| Crystal | Symmetry | System | Functional | Remark | Result |
|---|---|---|---|---|---|
| Ta | Im-3m | Y migration by the vacancy mechanism, on Ta's site, paired with a vacancy of Ta | PBEsol on r²SCAN geometries | not checked against measurements | barrier to long-range 3D migration 1.07 eV; highest transition-state energy among the impurity hops, referenced to the ground-state impurity–vacancy complex 0.19 eV |
| niobium trialuminide | I4/mmm, tetragonal | molybdenum diffusion by exchange with a vacancy, from substitutional Mo on the Al sublattice plus an Al vacancy, the most stable pair having Mo on an Nb site | PBEsol on r²SCAN geometries | not checked against measurements; an upper bound; activation energies built on it missed their lab check | migration energy in the (001) plane 1.58 eV; upper-bound activation energy for migration in three dimensions 1.89 eV; highest transition-state energy among the impurity hops, referenced to the ground-state impurity–vacancy complex 1.32 eV |